Calculated properties

| formula | case | functional | remark | (+1/0) charge transition level above the a-Hf0.5Zr0.5O2 VBM [eV] |
|---|---|---|---|---|
| O vacancy near the amorphous Hf0.5Zr0.5O2/amorphous SiO2 interface | z = 3.1 Å into a-SiO2 (z = 0 at interface 1), bonding neighbors: 2 Si | TASK | one site in one model; a metastable level in HSE06; a nearby site is lower; a lower state of another sort isn't counted; the same calculation in HSE06 missed its lab check | 2.10 |